Simulation summary

atomic H adsorbed on Ru(10-15) precovered with 2.4 Me-amd per nm², 1.69 nm² cell, Me-amd: N,N'-dimethylacetamidinate / rev-vdW-DF2 / nearest-neighbour H_ads–Ru_surf distance: 1.89 Å